Relaxed structures from a DFT study of Al on Si's site at the perfect screw dislocation in Si (Fd-3m)

They can include metastable forms and reference structures, such as a clean host or a free molecule. Learned potentials proposed many of the starting structures, and made any amorphous part.

The defect in the dipole's cell (AlSi575, charge -1), relaxed in r2SCAN:
576
Lattice="20.3435 -18.8596 1.9249 19.8426 18.8596 -1.9245 0 0 15.3992" pbc="T T T"
Si 28.891 9.813 -0.954
Si 13.284 8.965 -0.692
Si 26.656 9.072 -0.732
Si 13.28 6.61 -0.627
Si 15.503 9.774 -0.552
Si 24.411 13.01 -0.573
Si 17.764 5.876 -0.46
Si 24.44 5.924 -0.529
Si 19.973 9.04 -0.492
Si 22.195 9.845 -0.533
Si 15.501 12.132 -0.521
Si 22.188 12.204 -0.483
Si 19.982 6.683 -0.449
Si 17.72 12.935 -0.443
Si 17.792 3.522 -0.32
Si 17.698 15.291 -0.314
Si 19.91 16.105 -0.29
Si 13.57 -0.454 0.048
Si 15.734 0.363 -0.03
Si 39.058 0.385 0.008
Si 19.85 18.458 -0.045
Si 5.596 0.441 0.081
Si 24.651 -3.503 0.395
Si 13.504 -2.813 0.359
Si 28.754 0.546 0.366
Si 5.486 2.786 0.358
Si 34.538 3.494 0.397
Si 26.87 -2.69 0.53
Si 32.336 2.67 0.53
Si 11.319 -3.703 0.643
Si 7.718 3.509 0.607
Si 11.306 -6.022 0.719
Si 7.711 5.883 0.703
Si 29.145 -6.668 0.834
Si 30.015 6.667 0.849
Si 30.022 9.026 0.923
Si 9.055 -6.688 1.044
Si 9.926 6.653 1.049
Si 9.927 9.016 0.969
Si 31.366 -5.909 1.191
Si 27.759 6.013 1.182
Si 12.165 9.753 1.195
Si 25.546 9.851 1.241
Si 31.351 -3.543 1.263
Si 12.204 2.677 1.349
Si 27.753 3.697 1.256
Si 14.41 5.843 1.345
Si 25.544 12.215 1.302
Si 6.763 -2.665 1.379
Si 16.633 6.645 1.44
Si 23.324 6.707 1.406
Si 16.626 9.002 1.39
Si 23.318 9.065 1.374
Si 18.847 9.807 1.433
Si 14.38 12.914 1.394
Si 4.544 -3.486 1.501
Si 33.578 -2.795 1.527
Si 25.57 2.793 1.535
Si 14.426 3.485 1.491
Si 21.105 5.903 1.483
Si 18.838 12.162 1.475
Si 21.056 12.968 1.466
Si 10.286 -0.55 1.602
Si 18.916 2.735 1.638
Si 21.128 3.546 1.616
Si 21.028 15.322 1.605
Si 33.505 -0.446 1.818
Si 25.477 0.432 1.846
Si 23.318 -0.381 1.926
Si 2.196 0.417 1.906
Si 12.405 0.353 1.882
Si 18.987 0.385 1.902
Si 35.719 0.358 1.926
Si 16.781 -0.433 1.953
Si 6.677 -0.34 2.027
Si 19.157 -16.122 2.18
Si 21.368 -15.306 2.202
Si 21.28 -3.539 2.208
Si 16.832 -2.785 2.184
Si 21.348 -12.95 2.333
Si 19.091 -6.698 2.338
Si 21.308 -5.892 2.348
Si 14.62 -3.59 2.289
Si 23.489 -2.723 2.253
Si 35.662 2.705 2.268
Si 4.361 3.575 2.284
Si 16.89 -12.21 2.374
Si 23.566 -12.147 2.407
Si 16.88 -9.855 2.424
Si 23.567 -9.789 2.439
Si 19.1 -9.053 2.381
Si 14.632 -5.945 2.42
Si 14.671 -13.011 2.468
Si 25.793 -6.625 2.511
Si 10.154 -2.774 2.511
Si 12.413 -9.092 2.624
Si 25.787 -8.981 2.576
Si 12.417 -6.743 2.63
Si 28.041 -3.487 2.574
Si 31.16 3.491 2.562
Si 28.03 -5.857 2.697
Si 8.814 2.867 2.654
Si 31.152 5.852 2.702
Si 28.774 0.587 2.836
Si 8.711 0.561 2.93
Si 28.892 9.829 2.902
Si 7.934 -5.867 3.036
Si 11.06 5.848 3.042
Si 32.512 -6.759 3.108
Si 28.907 2.89 3.101
Si 26.659 9.082 3.149
Si 7.946 -3.498 3.155
Si 30.253 -2.766 3.206
Si 11.062 3.482 3.182
Si 13.286 6.629 3.231
Si 26.656 6.728 3.162
Si 13.281 8.989 3.167
Si 24.437 5.933 3.331
Si 15.505 9.78 3.299
Si 22.192 9.838 3.314
Si 15.498 12.137 3.33
Si 24.408 13 3.266
Si 34.708 -3.588 3.442
Si 17.757 5.869 3.388
Si 19.977 6.677 3.398
Si 19.97 9.033 3.356
Si 22.186 12.196 3.364
Si 17.718 12.94 3.409
Si 3.394 -2.718 3.483
Si 15.565 2.696 3.474
Si 17.781 3.512 3.526
Si 24.454 3.578 3.454
Si 17.693 15.296 3.54
Si 36.923 -2.785 3.553
Si 22.243 2.769 3.564
Si 19.905 16.107 3.565
Si 26.749 -0.333 3.721
Si 3.243 -0.377 3.821
Si 36.89 -0.43 3.793
Si 15.606 0.354 3.828
Si 22.274 0.418 3.835
Si 39.092 0.385 3.842
Si 19.841 18.458 3.833
Si 13.38 -0.46 3.93
Si 20.09 -0.402 3.861
Si 5.407 0.437 3.898
Si 32.502 0.358 3.855
Si 22.495 -16.093 4.101
Si 18.034 -15.344 4.142
Si 17.951 -3.57 4.126
Si 20.161 -2.754 4.103
Si 30.375 -0.541 4.125
Si 24.638 -3.484 4.24
Si 13.491 -2.804 4.208
Si 5.473 2.795 4.209
Si 18.01 -12.987 4.278
Si 24.689 -12.93 4.335
Si 20.229 -12.179 4.268
Si 20.223 -9.821 4.308
Si 22.445 -9.016 4.35
Si 15.756 -6.726 4.333
Si 22.44 -6.657 4.298
Si 17.973 -5.924 4.257
Si 34.521 3.487 4.254
Si 13.541 -12.238 4.437
Si 15.758 -9.082 4.365
Si 24.662 -5.847 4.392
Si 26.857 -2.662 4.355
Si 32.299 2.681 4.395
Si 26.911 -12.149 4.505
Si 13.54 -9.887 4.503
Si 26.912 -9.793 4.517
Si 11.259 -3.527 4.458
Si 7.658 3.685 4.494
Si 11.266 -5.901 4.555
Si 7.671 6.004 4.568
Si 29.149 -6.682 4.688
Si 30.018 6.656 4.692
Si 29.142 -9.041 4.763
Si 9.931 9.026 4.82
Si 30.019 9.018 4.768
Si 9.05 -6.668 4.903
Si 9.923 6.668 4.894
Si 31.402 -6.018 5.012
Si 27.797 5.901 5.04
Si 31.409 -3.696 5.079
Si 27.805 3.533 5.133
Si 12.162 9.774 5.064
Si 25.529 9.878 5.093
Si 6.772 -2.696 5.199
Si 12.215 2.647 5.227
Si 14.412 5.827 5.193
Si 16.627 9 5.239
Si 23.312 9.068 5.227
Si 25.529 12.23 5.158
Si 4.55 -3.503 5.338
Si 14.435 3.466 5.346
Si 21.096 5.908 5.334
Si 16.633 6.64 5.29
Si 23.314 6.711 5.259
Si 18.85 9.805 5.282
Si 18.843 12.163 5.323
Si 14.383 12.914 5.251
Si 21.063 12.971 5.314
Si 33.596 -2.81 5.376
Si 25.577 2.79 5.382
Si 8.691 0.531 5.451
Si 18.906 2.737 5.485
Si 21.117 3.553 5.464
Si 21.039 15.328 5.452
Si 33.657 -0.451 5.694
Si 6.573 -0.372 5.732
Si 18.961 0.385 5.733
Si 25.666 0.443 5.658
Si 16.774 -0.435 5.759
Si 23.447 -0.371 5.76
Si 2.202 0.415 5.808
Si 35.827 0.359 5.77
Si 12.301 0.323 5.877
Si 19.169 -16.124 6.027
Si 21.379 -15.313 6.049
Si 16.824 -2.785 6.026
Si 14.614 -3.595 6.135
Si 21.289 -3.53 6.062
Si 23.504 -2.714 6.111
Si 35.675 2.7 6.11
Si 4.359 3.574 6.141
Si 21.356 -12.957 6.181
Si 16.883 -12.212 6.227
Si 19.1 -9.05 6.233
Si 19.094 -6.694 6.191
Si 21.313 -5.886 6.2
Si 14.662 -13.015 6.326
Si 23.574 -12.153 6.258
Si 16.879 -9.855 6.276
Si 23.568 -9.797 6.289
Si 14.631 -5.949 6.261
Si 12.407 -9.088 6.446
Si 25.794 -9.014 6.42
Si 12.408 -6.732 6.433
Si 25.788 -6.651 6.355
Si 28.008 -3.498 6.399
Si 8.822 2.754 6.36
Si 31.124 3.48 6.438
Si 28.013 -5.866 6.541
Si 10.164 -2.883 6.505
Si 30.357 -0.577 6.645
Si 31.134 5.85 6.557
Si 28.89 9.816 6.748
Si 10.267 -0.578 6.781
Si 7.917 -5.862 6.896
Si 30.258 -2.885 6.922
Si 11.043 5.845 6.885
Si 32.505 -6.732 6.997
Si 7.916 -3.497 7.034
Si 11.03 3.478 7.004
Si 26.65 6.734 6.965
Si 13.286 8.96 7.006
Si 26.653 9.08 6.972
Si 28.907 2.769 7.067
Si 13.282 6.606 7.072
Si 15.504 9.774 7.148
Si 24.411 13.011 7.129
Si 17.763 5.876 7.241
Si 24.437 5.929 7.172
Si 19.973 9.04 7.21
Si 22.195 9.846 7.168
Si 15.502 12.133 7.181
Si 22.188 12.204 7.218
Si 34.708 -3.591 7.302
Si 3.414 -2.72 7.326
Si 15.582 2.704 7.334
Si 24.45 3.574 7.301
Si 19.982 6.684 7.253
Si 17.721 12.934 7.256
Si 36.919 -2.784 7.412
Si 22.238 2.768 7.405
Si 17.792 3.522 7.381
Si 17.698 15.289 7.388
Si 19.91 16.105 7.41
Si 32.391 0.317 7.57
Si 22.281 0.414 7.638
Si 13.569 -0.453 7.75
Si 3.376 -0.377 7.681
Si 20.076 -0.402 7.686
Si 26.65 -0.371 7.693
Si 36.877 -0.434 7.681
Si 15.733 0.363 7.673
Si 39.065 0.385 7.708
Si 19.852 18.457 7.655
Si 5.599 0.441 7.781
Si 20.154 -2.753 7.95
Si 28.767 0.544 7.947
Si 22.491 -16.091 7.963
Si 18.042 -15.34 7.986
Si 17.943 -3.565 7.973
Si 18.014 -12.986 8.125
Si 20.232 -12.18 8.113
Si 22.439 -6.663 8.147
Si 17.965 -5.921 8.106
Si 24.644 -3.503 8.092
Si 13.504 -2.812 8.06
Si 5.487 2.785 8.058
Si 34.522 3.466 8.092
Si 24.691 -12.93 8.195
Si 20.224 -9.824 8.156
Si 15.751 -9.083 8.216
Si 22.445 -9.019 8.198
Si 15.746 -6.726 8.184
Si 24.661 -5.862 8.24
Si 26.865 -2.695 8.233
Si 32.302 2.644 8.217
Si 13.524 -12.232 8.29
Si 11.319 -3.702 8.344
Si 7.719 3.509 8.307
Si 26.906 -12.129 8.404
Si 13.523 -9.867 8.35
Si 26.91 -9.778 8.395
Si 11.306 -6.02 8.419
Si 7.712 5.883 8.402
Si 29.146 -6.671 8.535
Si 29.145 -9.034 8.615
Si 30.015 6.668 8.55
Si 30.021 9.027 8.623
Si 9.054 -6.685 8.745
Si 9.926 6.653 8.748
Si 9.926 9.016 8.669
Si 31.365 -5.91 8.874
Si 27.753 3.686 8.949
Si 27.762 6.005 8.873
Si 12.165 9.753 8.885
Si 25.545 9.852 8.945
Si 31.353 -3.541 8.963
Si 12.204 2.678 9.05
Si 14.41 5.844 9.046
Si 25.544 12.216 9.004
Si 6.763 -2.664 9.079
Si 16.632 6.646 9.14
Si 23.324 6.708 9.109
Si 16.625 9.003 9.09
Si 23.318 9.066 9.076
Si 18.846 9.807 9.134
Si 14.378 12.917 9.093
Si 4.543 -3.486 9.202
Si 33.583 -2.804 9.227
Si 25.568 2.793 9.23
Si 14.425 3.486 9.192
Si 21.105 5.904 9.185
Si 18.837 12.163 9.177
Si 21.055 12.969 9.167
Si 10.285 -0.549 9.303
Si 18.917 2.736 9.34
Si 21.128 3.547 9.318
Si 21.027 15.323 9.306
Si 33.483 -0.458 9.515
Si 25.501 0.433 9.54
Si 23.335 -0.381 9.616
Si 2.199 0.416 9.606
Si 12.403 0.354 9.583
Si 18.987 0.385 9.607
Si 35.705 0.355 9.607
Si 16.781 -0.432 9.656
Si 6.677 -0.339 9.728
Si 19.158 -16.122 9.882
Si 21.369 -15.306 9.902
Si 21.281 -3.539 9.908
Si 16.832 -2.785 9.886
Si 21.348 -12.951 10.033
Si 19.089 -6.701 10.037
Si 21.307 -5.894 10.047
Si 14.62 -3.59 9.99
Si 23.492 -2.724 9.955
Si 35.653 2.698 9.968
Si 4.361 3.574 9.984
Si 16.88 -12.223 10.073
Si 23.566 -12.148 10.107
Si 16.875 -9.864 10.124
Si 23.566 -9.791 10.139
Si 19.096 -9.058 10.08
Si 14.632 -5.945 10.12
Si 14.656 -13.029 10.165
Si 25.792 -6.629 10.211
Si 10.154 -2.773 10.211
Si 12.413 -9.092 10.324
Si 25.785 -8.984 10.276
Si 12.417 -6.743 10.331
Si 28.043 -3.497 10.274
Si 31.154 3.476 10.266
Si 28.027 -5.863 10.398
Si 28.808 0.557 10.438
Si 8.814 2.868 10.354
Si 31.151 5.841 10.399
Si 8.711 0.562 10.631
Si 28.893 9.826 10.603
Si 7.934 -5.867 10.738
Si 11.059 5.85 10.743
Si 32.512 -6.76 10.799
Si 28.906 2.855 10.783
Si 26.662 9.072 10.848
Si 7.946 -3.498 10.855
Si 30.254 -2.775 10.893
Si 11.061 3.484 10.882
Si 13.284 6.635 10.93
Si 26.664 6.715 10.862
Si 13.277 8.996 10.865
Si 24.441 5.93 11.03
Si 15.503 9.782 10.999
Si 22.192 9.839 11.015
Si 15.494 12.139 11.03
Si 24.407 13.001 10.967
Si 17.757 5.869 11.088
Si 19.977 6.677 11.099
Si 19.97 9.034 11.056
Si 22.186 12.196 11.065
Si 17.714 12.942 11.108
Si 34.702 -3.585 11.155
Si 3.393 -2.717 11.184
Si 15.565 2.697 11.174
Si 17.781 3.513 11.226
Si 24.46 3.575 11.157
Si 17.689 15.299 11.241
Si 36.919 -2.785 11.252
Si 22.249 2.767 11.264
Si 19.902 16.108 11.265
Si 26.786 -0.338 11.401
Si 3.241 -0.377 11.522
Si 36.876 -0.431 11.486
Si 15.605 0.355 11.529
Si 22.295 0.416 11.533
Si 39.082 0.383 11.534
Si 19.831 18.459 11.53
Si 13.38 -0.46 11.63
Si 20.105 -0.402 11.559
Si 32.478 0.335 11.55
Si 5.407 0.437 11.599
Si 22.495 -16.094 11.801
Si 18.028 -15.348 11.84
Si 17.954 -3.57 11.825
Si 20.165 -2.754 11.804
Si 30.344 -0.558 11.764
Si 24.648 -3.485 11.94
Si 13.49 -2.804 11.908
Si 5.473 2.795 11.909
Si 18.006 -12.991 11.977
Si 24.688 -12.932 12.034
Si 20.226 -12.181 11.967
Si 20.221 -9.824 12.008
Si 22.443 -9.018 12.049
Si 15.756 -6.728 12.032
Si 22.44 -6.658 11.997
Si 17.974 -5.925 11.956
Si 34.511 3.477 11.955
Si 13.538 -12.246 12.138
Si 15.757 -9.085 12.065
Si 24.662 -5.85 12.092
Si 26.87 -2.667 12.06
Si 32.29 2.661 12.099
Si 26.911 -12.15 12.205
Si 13.539 -9.892 12.202
Si 26.912 -9.796 12.217
Si 11.258 -3.527 12.158
Si 7.658 3.686 12.194
Si 11.266 -5.902 12.255
Si 7.671 6.005 12.268
Si 29.149 -6.683 12.389
Si 30.022 6.646 12.393
Si 29.14 -9.041 12.463
Si 9.93 9.028 12.52
Si 30.02 9.01 12.467
Si 9.05 -6.67 12.603
Si 9.923 6.67 12.594
Si 31.406 -6.024 12.701
Si 27.807 5.875 12.737
Si 31.402 -3.71 12.779
Si 27.82 3.5 12.841
Si 12.159 9.78 12.766
Si 25.531 9.873 12.79
Si 6.772 -2.696 12.9
Si 12.214 2.648 12.927
Si 14.409 5.831 12.893
Si 16.626 9.001 12.938
Si 23.313 9.066 12.926
Si 25.53 12.226 12.856
Si 4.55 -3.502 13.039
Si 14.434 3.469 13.045
Si 21.098 5.906 13.033
Si 16.632 6.641 12.99
Si 23.317 6.709 12.959
Si 18.848 9.806 12.981
Si 18.841 12.164 13.022
Si 14.379 12.918 12.952
Si 21.061 12.972 13.013
Si 33.58 -2.8 13.083
Si 25.585 2.783 13.082
Si 8.691 0.532 13.152
Si 18.909 2.736 13.184
Si 21.121 3.551 13.164
Si 21.037 15.329 13.151
Si 6.572 -0.372 13.432
Si 33.638 -0.436 13.414
Si 18.968 0.384 13.429
Si 25.706 0.439 13.357
Si 16.779 -0.436 13.457
Si 23.476 -0.373 13.459
Si 2.195 0.415 13.506
Si 35.814 0.356 13.463
Si 12.3 0.323 13.576
Si 19.163 -16.127 13.726
Si 21.375 -15.317 13.747
Si 16.825 -2.786 13.725
Si 14.615 -3.595 13.834
Si 21.295 -3.529 13.761
Si 23.512 -2.716 13.812
Si 35.672 2.699 13.811
Si 4.357 3.574 13.84
Si 21.352 -12.961 13.88
Si 16.879 -12.216 13.926
Si 19.099 -9.052 13.933
Si 19.095 -6.695 13.891
Si 21.315 -5.886 13.899
Si 14.658 -13.024 14.027
Si 23.57 -12.159 13.957
Si 16.877 -9.858 13.976
Si 23.563 -9.804 13.988
Si 14.631 -5.95 13.96
Si 12.407 -9.092 14.146
Si 25.787 -9.024 14.12
Si 12.408 -6.734 14.132
Si 25.781 -6.666 14.054
Si 28.011 -3.521 14.105
Si 8.822 2.755 14.06
Si 27.998 -5.877 14.24
Si 10.164 -2.883 14.204
Si 31.121 3.462 14.152
Al 30.341 -0.56 14.332
Si 31.134 5.835 14.259
Si 10.267 -0.578 14.48
Si 7.918 -5.863 14.595
Si 30.252 -2.934 14.623
Si 11.043 5.846 14.584
Si 32.5 -6.725 14.699
Si 7.916 -3.498 14.733
Si 11.03 3.478 14.704
Si 26.656 6.723 14.661
Si 28.904 2.749 14.802
Si 34.702 -3.587 15.001
Si 3.412 -2.719 15.025
Si 15.582 2.704 15.032
Si 24.455 3.569 15.001
Si 36.913 -2.782 15.112
Si 22.242 2.766 15.104
Si 22.291 0.412 15.332
Si 32.415 0.357 15.322
Si 3.371 -0.376 15.379
Si 20.083 -0.403 15.382
Si 26.657 -0.36 15.423
Si 36.867 -0.431 15.379
Si 20.157 -2.753 15.648
Si 22.488 -16.091 15.661
Si 18.037 -15.341 15.684
Si 17.945 -3.565 15.671
Si 18.014 -12.986 15.824
Si 20.231 -12.18 15.812
Si 22.439 -6.663 15.848
Si 17.966 -5.921 15.805
Si 24.69 -12.93 15.894
Si 20.224 -9.824 15.855
Si 15.751 -9.083 15.916
Si 22.444 -9.02 15.897
Si 15.747 -6.726 15.883
Si 24.661 -5.862 15.938
Si 13.523 -12.235 15.991
Si 13.523 -9.87 16.05
Si 26.905 -12.129 16.104
Si 26.909 -9.779 16.095
Si 29.145 -9.031 16.316
